Calculated properties

ordered LiTa0.5Nb0.5O3 in Amm2, (100)-plane biaxial strain: -0.75%
functional: PBEsol
energy relative to the unstrained cell: 0.781 meV/atom
mean in-plane stress, positive in tension: -0.874 GPa

2H-SnS2 in P-3m1, -0.8% biaxial strain in the (0001) plane
functional: PET-OMAD-S+D3(BJ) (machine-learned potential)
energy relative to the unstrained cell: 1.230 meV/atom
mean in-plane stress, positive in tension: -1.152 GPa

BiFe3GaY in P-6m2, uniaxial [1-100] strain of +3%
functional: SevenNet-0 (machine-learned potential)
energy relative to the unstrained cell: 4.091 meV/atom
uniaxial stress, positive in tension: 2.184 GPa

ordered Sn0.5Si0.125Ge0.375 in Cm, (001)-plane biaxial strain: -1.5%
functional: PET-OMAD-S (machine-learned potential)
energy relative to the unstrained cell: 3.426 meV/atom
mean in-plane stress, positive in tension: -1.332 GPa

CuILi2S3Te in Cm, (010)-plane biaxial strain: +2%
functional: PET-OMat-S (machine-learned potential)
energy relative to the unstrained cell: 3.094 meV/atom
mean in-plane stress, positive in tension: 0.977 GPa

ordered Ta0.2Nb0.8N in P-6m2, uniaxial [11-20] strain of +1%
functional: PBEsol
energy relative to the unstrained cell: 1.583 meV/atom
uniaxial stress, positive in tension: 5.027 GPa

α-BeO, (10-10)-plane biaxial strain: +2.4%
functional: PBE+D3
energy relative to the unstrained cell: 11.20 meV/atom
mean in-plane stress, positive in tension: 11.12 GPa

ordered Sc0.8Al0.2N in R-3m, [11-20]–[0001] shear strain: +3.6%
functional: PBEsol
energy relative to the unstrained cell: 6.525 meV/atom
shear stress: 5.462 GPa

AsNa3S4 in P-421c, (100)-plane biaxial strain: +1.2%
functional: MACE-MPA-0 (machine-learned potential)
energy relative to the unstrained cell: 0.922 meV/atom
mean in-plane stress, positive in tension: 0.533 GPa

SrSn2Si2 in P-3m1, +0.75% uniaxial strain along [0001]
functional: PBE
energy relative to the unstrained cell: 0.185 meV/atom
uniaxial stress, positive in tension: 0.338 GPa

cubic AlP, +1.6% biaxial (111) strain at constant perpendicular cell length
functional: MACE-MPA-0 (machine-learned potential)
energy relative to the unstrained cell: 7.515 meV/atom
mean in-plane stress, positive in tension: 3.525 GPa

Nb2P3Ta in Fdd2, [010]–[001] shear strain: +3%
functional: MACE-MPA-0 (machine-learned potential)
energy relative to the unstrained cell: 4.861 meV/atom
shear stress: 3.350 GPa